Simulation summary

When Ag2GaSr (space group R-3m) (ε_[1-100] = +0.8%, uniaxial) is calculated with r2SCAN meta-GGA, the electronic density of states near the Fermi level (within about 0.2 eV) is 0.469 states/eV per atom, the Fermi-surface average of vF is 7.036 10⁵ m/s, the E(ε) − E(0) is 0.322 meV atom⁻¹ and the longitudinal stress in uniaxial tension (+) or compression (−) is 0.624 GPa. We ran DFT (PBEsol) on CoCu2In2 (space group P3m1) and found that its electronic density of states near the Fermi level (within about 0.2 eV) is 0.733 states/eV per atom, its spin polarization near EF is -32.48 % and its largest on-site spin moment is 0.656 Bohr magnetons. We ran SCAN+rVV10 on ordered Hf0.5Zr0.5SeTe (space group P-3m1) and found that its electronic density of states near the Fermi level (within about 0.2 eV) is 0.220 states/eV per atom. We ran DFT (PBEsol) on CGeLaPd (space group P4/nmm) and found that its electronic density of states near the Fermi level (within about 0.2 eV) is 0.407 states/eV per atom, its Hill shear modulus is 47.82 GPa, its Hill Young's modulus EH is 126.6 GPa, its elastic stiffness constant C11 is 154.9 GPa, its elastic stiffness constant C12 is 102.1 GPa and its elastic stiffness constant C13 is 89.63 GPa. We ran DFT (PBEsol) on aluminium monotelluride (AlTe) (space group Fm-3m) (ε_[001] = +0.75%, uniaxial) and found that its electronic density of states near the Fermi level (within about 0.2 eV) is 0.439 states/eV per atom, its Fermi-surface average of vF is 9.952 10⁵ m/s, its E(ε) − E(0) is 0.347 meV atom⁻¹ and its longitudinal stress in uniaxial tension (+) or compression (−) is 0.712 GPa. When Cu5SbSn (space group P4/mmm) is calculated with DFT-LDA, the electronic density of states near the Fermi level (within about 0.2 eV) is 0.271 states/eV per atom. We ran r2SCAN meta-GGA on CCuNb2S2 (space group P3m1) (-1.5% biaxial (11-20) strain at constant perpendicular cell length) and found that its electronic density of states near the Fermi level (within about 0.2 eV) is 0.240 states/eV per atom, its E(ε) − E(0) is 8.690 meV atom⁻¹ and its half-trace of the in-plane stress tensor (compression negative) is -6.560 GPa. We ran DFT-LDA on Ge2Ru3Ta (space group P4/mmm) (ε_[001] = -1.6%, uniaxial) and found that its electronic density of states near the Fermi level (within about 0.2 eV) is 0.538 states/eV per atom. When TaNb3Se2 (space group P4mm) (+3% biaxial strain in the (001) plane, other dimensions held) is calculated with HSE06+D3(BJ), the electronic density of states near the Fermi level (within about 0.2 eV) is 0.394 states/eV per atom, the E(ε) − E(0) is 39.78 meV atom⁻¹ and the half-trace of the in-plane stress tensor (compression negative) is 11.76 GPa. When Zr2CuSn (space group P4/mmm) (on the lattice of Ti2CuSn) is calculated with DFT (PBEsol), the electronic density of states near the Fermi level (within about 0.2 eV) is 0.845 states/eV per atom, the directionally averaged bare plasma frequency is 5.215 eV, the intraband plasma frequency ωp (E ∥ ab) is 5.712 eV, the c-axis unscreened plasma energy is 4.041 eV, the product of resistivity and electron mean free path, averaged over directions is 8.767 10⁻¹⁶ Ω m² and the bulk resistivity × MFP, basal plane is 7.844 10⁻¹⁶ Ω m². We ran HSE06 hybrid DFT on Cu2PbTe3 (space group Imm2) (using the Cu2SnTe3 cell parameters) and found that its electronic density of states near the Fermi level (within about 0.2 eV) is 0.102 states/eV per atom. We ran optB86b-vdW on La2PtRhP2 (space group P-6m2) and found that its electronic density of states near the Fermi level (within about 0.2 eV) is 0.368 states/eV per atom. When YScB4 (space group P6/mmm) is calculated with HSE12, the electronic density of states near the Fermi level (within about 0.2 eV) is 0.205 states/eV per atom, the Hill shear modulus is 192.9 GPa, the Hill Young's modulus EH is 430.4 GPa, the elastic stiffness constant C11 is 463.9 GPa, the elastic stiffness constant C12 is 42.71 GPa and the elastic stiffness constant C13 is 67.74 GPa. When Y6AlGaN2 (space group Fm-3m) (+6.75% shear strain between [110] and [001]) is calculated with r2SCAN+SOC, the electronic density of states near the Fermi level (within about 0.2 eV) is 0.384 states/eV per atom, the E(ε) − E(0) is 20.80 meV atom⁻¹ and the shearing stress (τ) is 4.579 GPa. When NiPtSi (space group P3m1) is calculated with HSE06 hybrid DFT, the electronic density of states near the Fermi level (within about 0.2 eV) is 0.286 states/eV per atom. When CuInSn (space group P42/mmc) (using the AuInSn cell parameters) is calculated with optB86b-vdW, the electronic density of states near the Fermi level (within about 0.2 eV) is 0.414 states/eV per atom. We ran WC on Ag3Cu (space group Pm-3m) (using the PdAg3 cell parameters) and found that its electronic density of states near the Fermi level (within about 0.2 eV) is 0.269 states/eV per atom. When P2Sc3Se (space group Immm) is calculated with OFR2, the electronic density of states near the Fermi level (within about 0.2 eV) is 0.293 states/eV per atom. We ran r2SCAN meta-GGA on HfTi3Zn2 (space group P-3m1) and found that its electronic density of states near the Fermi level (within about 0.2 eV) is 0.577 states/eV per atom, its spin polarization near EF is 0.72 % and its largest on-site spin moment is 1.149 Bohr magnetons. When ordered In0.4Ga0.6P0.4Sb0.6 (space group R3m) (using the In2Ga3P2As3 cell parameters) is calculated with WC, the electronic density of states near the Fermi level (within about 0.2 eV) is 0.064 states/eV per atom. We ran HSE06 hybrid DFT on NZnZr2 (space group R-3m) and found that its electronic density of states near the Fermi level (within about 0.2 eV) is 0.358 states/eV per atom and its Fermi-surface average of vF is 5.142 10⁵ m/s. We ran PBEsol+SOC on Al3Pd2Y (space group P6/mmm) (+1.5% (10-10) biaxial strain) and found that its electronic density of states near the Fermi level (within about 0.2 eV) is 0.423 states/eV per atom. We ran MS1 on Ag2InTi (space group P4mm) and found that its electronic density of states near the Fermi level (within about 0.2 eV) is 0.650 states/eV per atom and its Fermi-surface average of vF is 3.899 10⁵ m/s. When CuRh2 (space group P-3m1) is calculated with DFT-LDA, the electronic density of states near the Fermi level (within about 0.2 eV) is 1.109 states/eV per atom and the Fermi-surface average of vF is 3.993 10⁵ m/s.